Simulation summary

Task: estimate the r2SCAN+rVV10 result for WF6 on GaAs(110) with every top Ga capped by one OH and every top As capped by one H (coverage 0.74 per nm², intact) (remark: the surface is metastable, as it has a lower form; at best metastable, as a reacted form is lower in r2SCAN+rVV10).
Answer: shortest bond from adsorbate W to surface O 2.02 Å, shortest H···F hydrogen-bond distance (surface O-H donor) 2.10 Å and largest change in W–F bond distance upon adsorption 0.147 Å